crystal  system  method  remark  result
polar tetragonal (P4mm) BaTiO3(001) slab between the (001) faces of two short-circuited aluminum electrodes  16 cation planes thick, ending in TiO2 below and BaO above, fcc Al strained to fit the film, abrupt single-domain model, polarized toward the top interface, polarity named as it started  HSE06 band edges on the r2SCAN+rVV10 line-up  this method missed its lab check; the film lost most of its polarization as it relaxed; an electrode reconstructed; carriers spilled into the film in r2SCAN+rVV10, so barriers and fields reflect a pinned band edge, not the interface; rough, as the potential in the film isn't linear  electron barrier (interface that the polarization points away from) 0.19 eV; electron barrier (interface that the polarization points toward) -0.19 eV; hole barrier (interface that the polarization points away from) 3.06 eV; hole barrier (interface that the polarization points toward) 3.44 eV
gaseous HfS2⁻  doublet, anion of: hafnium disulfide  ωB97X-D3(BJ)  -  Hirshfeld charge on the Hf atom 0.25 e; Hirshfeld charge on each S atom -0.62 e; Hirshfeld spin population on the Hf atom 0.94; Hirshfeld spin population on each S atom 0.03
3C-GaP  Zn at the Ga position adjacent to O at the P position, spin magnetic moments of 1 and 0 μB in charge states -1 and -2, respectively  DD-r2SCAN  one charge is never the lowest (negative U); the pair isn't bound at some charges; one vibration describes it poorly; such barriers missed their lab check, and real ones can be far lower  classical capture barrier from the configuration-coordinate curves (electron capture at charge -1) 0.01 eV
gas-phase reaction Ru(EtCp)Me(CO)2 → Ru(EtCp)(CO)2 + Me  -  ωB97M-V//PBE0-D3(BJ) in PySCF  not checked against measurements  bond dissociation enthalpy at 298 K 236.1 kJ/mol
freestanding (111)-oriented monoclinic HfO2 (P21/c) thin film with a thickness of 5 cation layers  with 4 adsorbed HF per face in a 49 Å² surface unit cell  r2SCAN+rVV10  not checked against measurements; sensitive to the arrangement of H; the k-mesh can miss a band edge  electron affinity (from the bulk band edge, mean of both faces) 3.29 eV
gas-phase reaction Hf(CH3)2Cp2 + SiCl(OSiH3)3 → Hf(CH3)Cp2Cl + Si(CH3)(OSiH3)3  second reactant: a molecular model of a chloride; surface modeled: silica  r2SCAN-D4//ωB97X-D3(BJ)  not checked against measurements; part of the path wasn't followed, so the barrier may be higher  activation enthalpy at 298 K (from separated reactants, singlet path) 106.4 kJ/mol
the gas-phase dissociative ionization e⁻ + WCl5(SMe2) → WCl4(SMe2) + Cl⁺ + 2 e⁻  -  PBE0-D3(BJ)//ωB97X-D3(BJ)  not checked against measurements  thermochemical threshold energy at 0 K 15.63 eV
aqueous half-reaction [RuF3(OH)2(H2O)]⁻ + e⁻ ⇌ [RuF3(OH)2(H2O)]²⁻  -  ωB97M-V/C-PCM//B3LYP-D4 with no outer waters and a literature proton hydration energy  the same calculation in ωB97M-V/SMD missed its lab check  standard reduction potential vs SHE -0.14 V
La,Si-codoped m-HfO2 (P21/c), 6.25% La and 3.12% Si per cation site, compensating V_O on 1.56% of O sites  zero pressure, one Hf29La2SiO63 SQS  r2SCAN  not checked against measurements  mean optical permittivity 4.44
interstitial Mg in organosilicate glass (SiCOH), CH3/Si = 1/3  charge state q = +2, lowest-energy site per supercell, averaged over supercells  r2SCAN  the glass is a bond-switching model  Bader charge of Mg 1.79 e; net spin moment 0 μB
wz-AlN with a cation-site B concentration of 4.17%  (0001) film, ε_xx = ε_yy = -1%, single SQS cell (Al46B2N48)  r2SCAN  not checked against measurements  longitudinal sound speed along c at open circuit 11.47 km/s
aluminum in place of an tungsten atom in amorphous WSi2  avg. over sites  RPBE on r2SCAN geometries  not checked against measurements; a learned potential made the glass; sites were chosen for an easy hop of the host's atom  barrier to hop into a neighbouring W vacancy 0.68 eV